Computed values

1. RuRh<sub>4</sub>(001) slab (space group I4/m), slab thickness = 3.8 Å: r2SCAN work function 5.1 eV
2. LaNiCu<sub>2</sub>(11-20) slab (space group R3m), slab thickness = 8.2 Å: PBEsol work function 3.6 eV
3. WPd<sub>3</sub>, (100)-cut slab, ~9 Å slab cut parallel to the {0001} planes of the hexagonal parent structure: PBEsol work function 5.2 eV
4. Cu<sub>8</sub>Al(100) slab (space group I4/mmm), slab thickness = 7.6 Å: r2SCAN+D3(BJ)-ATM work function 4.5 eV
5. ScCuGa<sub>2</sub>(001) slab (space group Cmcm), slab thickness = 9.5 Å: r2SCAN+SOC work function 4.4 eV
6. Y<sub>2</sub>FeGa<sub>6</sub>(111) slab (space group Fm-3m), slab thickness = 19.8 Å: PBEsol work function 4.2 eV
7. TaMoFe<sub>4</sub>(10-10) slab (space group P-3m1), slab thickness = 4.0 Å: PBEsol work function 4.4 eV
8. PtTe5, (100) film, about 10 Å thick, with S for the outermost Te: PBEsol work function 5.6 eV
9. IrPt<sub>4</sub>Pd<sub>3</sub>(100) slab (space group I4/mmm), slab thickness = 5.8 Å: LDA work function 5.7 eV
10. Ni4Al, (001) film, about 7 Å thick: PBEsol (remark: doubtful: a missing or small moment may come from starting with too little spin, or none) work function 4.9 eV
11. zirconium sulfocarbide MAX phase(11-20) slab, slab thickness = 8.5 Å: LDA work function 3.3 eV
12. LaTiNi2Ge2 (space group P-3m1), (11-20) surface, 4.1 Å film: r2SCAN work function 3.8 eV
13. Hf<sub>5</sub>Fe<sub>4</sub>Pd(101) slab (space group P4/mmm), slab thickness = 6.0 Å: HSE06 work function 3.8 eV
14. Nb3Ir4Zn (space group P4/mmm), (110) surface, 10.1 Å film: SOGGA work function 4.5 eV
15. Ag2Cu7 (space group C2/m), (100) surface, 20.8 Å film: r2SCAN work function 4.4 eV
16. Ti<sub>3</sub>Nb<sub>2</sub>Al<sub>2</sub>(0001) slab (space group R-3m), slab thickness = 13.3 Å: r2SCAN work function 3.1 eV
17. MgY<sub>2</sub>Cu<sub>2</sub>(100) slab (space group P4/mbm), slab thickness = 7.6 Å: HSE06 work function 3.3 eV
18. MgLaCuZn(110) slab (space group F-43m), slab thickness = 12.2 Å: r2SCAN work function 2.9 eV
19. WCr, (001)-cut slab, approx. thickness: 13 Å, orientation: {110} (parent cubic basis), substitution: Ti for outermost Cr: PBEsol work function 4.9 eV
20. dinickel boride(001) slab (space group Pnma), slab thickness = 9.3 Å: EV93 work function 4.2 eV
21. TiTaFeCo(110) slab (space group F-43m), slab thickness = 4.2 Å: r2SCAN+rVV10 (remark: doubtful) work function 4.4 eV
22. Co2PtNi8 (space group C2/m), (001) surface, 10.7 Å film: r2SCAN work function 4.3 eV
23. Ni<sub>5</sub>Ga<sub>2</sub>Sb(100) slab (space group I4/mmm), slab thickness = 9.3 Å: r2SCAN work function 4.7 eV
24. CoPtCu<sub>2</sub>(100) slab (space group I4/mmm), slab thickness = 3.6 Å: MS-B86bl work function 4.7 eV